r2SCAN + Landauer transport gives Cu solute at the Σ9 (114)[1-10] STGB in bcc Mo (on Mo sites, solute coverage 1.19 atoms/nm²) (remark: this method missed its lab check on pure metals' clean boundaries; may not be converged) a RA_doped − RA_clean of -0.028 fΩ m², an areal resistance of 0.862 fΩ m², a mean electron reflection probability of 51.5 % and a Landauer conductance divided by cross-sectional area of 0.5968 ×10¹⁵ S/m².
r2SCAN + Landauer transport gives Cl guest atoms at the symmetric (10-11)[1-210] tilt boundary of hcp Ru (on Ru sites, solute coverage 1.52 atoms/nm²) (remark: this method missed its lab check on pure metals' clean boundaries; may not be converged) a RA_doped − RA_clean of 0.172 fΩ m², an areal resistance of 0.456 fΩ m², a mean electron reflection probability of 42.6 % and a Landauer conductance divided by cross-sectional area of 0.9329 ×10¹⁵ S/m².
r2SCAN + Landauer transport gives H solute at the Cu Σ5(210)[001] STGB (fcc) (at interstitial sites, 1.17 atoms nm⁻² of solute) (remark: this method missed its lab check on pure metals' clean boundaries) a RA_doped − RA_clean of 0.023 fΩ m², an areal resistance of 0.165 fΩ m², a mean electron reflection probability of 16.1 % and a Landauer conductance divided by cross-sectional area of 0.9709 ×10¹⁵ S/m².